First-principles data

| compound | space group | system | functional | ΔE vs. the undeformed cell [meV atom⁻¹] | tangential stress [GPa] |
|---|---|---|---|---|---|
| zinc-blende CdS | F-43m | +4.5% shear strain between [110] and [001] | DFT (r2SCAN) | 4.156 | 1.162 |